Calculated properties

Compound	Symmetry	Theory	Result
La3Ag2In7	R-3m	r²SCAN	average La Bader charge 1.28 e; average Ag Bader charge -0.57 e; average In Bader charge -0.38 e
potassium sodium titanium sulfide (KNaTiS₃)	Cmcm	r²SCAN+rVV10	average K Bader charge 0.86 e; average Na Bader charge 0.85 e; average Ti Bader charge 1.84 e; average S Bader charge -1.18 e
AgS2	C2/m	r²SCAN+rVV10	average Ag Bader charge 0.46 e; average S Bader charge -0.23 e
CuAlTeO6	P42nm	r²SCAN	average Cu Bader charge 1.55 e; average Al Bader charge 2.60 e; average Te Bader charge 3.49 e; average O Bader charge -1.27 e
lanthanum manganese germanide (LaMnGe₃)	Cmmm	r²SCAN	average La Bader charge 1.49 e; average Mn Bader charge 0.33 e; average Ge Bader charge -0.61 e
rubidium sodium mercury chloride (RbNaHgCl₄)	P2₁/m	r²SCAN+rVV10	average Rb Bader charge 0.88 e; average Na Bader charge 0.88 e; average Hg Bader charge 0.84 e; average Cl Bader charge -0.65 e
Ca-Au-Bi compound CaAu₆Bi₂	P3m1	r²SCAN	average Ca Bader charge 1.48 e; average Au Bader charge -0.36 e; average Bi Bader charge 0.35 e
neptunium hafnium selenide (NpHfSe₄)	Imma	r²SCAN+rVV10	average Np Bader charge 1.90 e; average Hf Bader charge 2.08 e; average Se Bader charge -1.00 e
Mg-Rh-Ag compound Mg₃Rh₂Ag	Cmmm	r²SCAN	average Mg Bader charge 1.58 e; average Rh Bader charge -1.82 e; average Ag Bader charge -1.09 e
hafnium nickel arsenide (Hf₃Ni₃As₄)	I4̄3d	r²SCAN	average Hf Bader charge 1.79 e; average Ni Bader charge -0.61 e; average As Bader charge -0.89 e
C14H10O2	P-1	r²SCAN+rVV10	average C Bader charge 0.12 e; average H Bader charge 0.07 e; average O Bader charge -1.20 e
titanium chromium silicide (Ti₃Cr₃Si₅)	C2/m	r²SCAN	average Ti Bader charge 1.25 e; average Cr Bader charge 0.40 e; average Si Bader charge -0.99 e
CrMgON	P4/mmm	r²SCAN	average Mg Bader charge 1.72 e; average Cr Bader charge 1.66 e; average O Bader charge -1.44 e; average N Bader charge -1.94 e
NaC₃O₃N₃H₃Cl	P6₃/mmc	r²SCAN	average Na Bader charge 0.92 e; average C Bader charge 2.04 e; average O Bader charge -1.28 e; average N Bader charge -1.34 e; average H Bader charge 0.52 e; average Cl Bader charge -0.76 e
rubidium scandium tin telluride (RbScSnTe₃)	P2₁/m	r²SCAN+rVV10	average Rb Bader charge 0.80 e; average Sc Bader charge 1.71 e; average Sn Bader charge 0.49 e; average Te Bader charge -1.00 e
FeLi₄AsO₆	C2	r²SCAN+U	average Li Bader charge 0.90 e; average Fe Bader charge 1.89 e; average As Bader charge 2.82 e; average O Bader charge -1.39 e
ZnGeO₃	Amm2	r²SCAN	average Zn Bader charge 1.41 e; average Ge Bader charge 2.46 e; average O Bader charge -1.29 e
Sr-Ca-Pd-Pt compound Sr₂CaPd₇Pt₂	R3̄m	r²SCAN	average Sr Bader charge 1.34 e; average Ca Bader charge 1.48 e; average Pd Bader charge -0.44 e; average Pt Bader charge -0.52 e
In₇PtGeO₈	F4̄3m	r²SCAN	average Pt Bader charge -1.42 e; average In Bader charge 1.36 e; average Ge Bader charge 2.41 e; average O Bader charge -1.31 e
Ag-Au-Zn compound Ag₂Au₄Zn₉	P3̄m1	r²SCAN	average Ag Bader charge -0.02 e; average Au Bader charge -0.81 e; average Zn Bader charge 0.36 e
Ca-Ru-Sn compound Ca₃Ru₄Sn₄	I4̄3m	r²SCAN	average Ca Bader charge 1.41 e; average Ru Bader charge -0.76 e; average Sn Bader charge -0.30 e
Sc-Ag compound Sc₂Ag	I4/mmm	r²SCAN	average Ag Bader charge -1.84 e
zirconium nickel tin hydride (Zr₆NiSn₂H₁₀)	P6̄2c	r²SCAN	average Zr Bader charge 1.49 e; average Ni Bader charge -0.23 e; average Sn Bader charge -1.19 e; average H Bader charge -0.63 e
Li2C6H4O8S2·2H2O	P-1	r²SCAN+rVV10	average Li Bader charge 0.91 e; average H Bader charge 0.51 e; average C Bader charge 0.15 e; average O Bader charge -1.36 e; average S Bader charge 3.41 e
Sr-Rh-Bi compound Sr₃Rh₂Bi₄	C2/m	r²SCAN+rVV10	average Sr Bader charge 1.36 e; average Rh Bader charge -0.72 e; average Bi Bader charge -0.66 e
Mg-Rh-Ga compound Mg₃RhGa	Pmmn	r²SCAN	average Mg Bader charge 1.50 e; average Rh Bader charge -2.79 e; average Ga Bader charge -1.71 e
thallium lutetium copper sulfide (Tl₂Lu₃Cu₅S₈)	Cm	r²SCAN	average Tl Bader charge 0.63 e; average Lu Bader charge 1.95 e; average Cu Bader charge 0.46 e; average S Bader charge -1.18 e
Nb6C5O	C2/m	r²SCAN	average Nb Bader charge 1.80 e; average C Bader charge -1.87 e; average O Bader charge -1.42 e
Na₂LuCO₇P	P2₁/m	r²SCAN	average Na Bader charge 0.90 e; average Lu Bader charge 2.26 e; average C Bader charge 2.36 e; average P Bader charge 3.87 e; average O Bader charge -1.47 e
Sr-Au-In compound Sr₃Au₈In₃	C2/m	r²SCAN	average Sr Bader charge 1.47 e; average Au Bader charge -0.76 e; average In Bader charge 0.55 e
C₁₃H₁₃NO₂	P2₁	r²SCAN+rVV10	average C Bader charge 0.16 e; average H Bader charge 0.12 e; average O Bader charge -1.18 e; average N Bader charge -1.26 e
litidionite (CuNaKSi₄O₁₀)	-	r²SCAN+U	average K Bader charge 0.89 e; average Na Bader charge 0.90 e; average Cu Bader charge 1.29 e; average Si Bader charge 3.33 e; average O Bader charge -1.64 e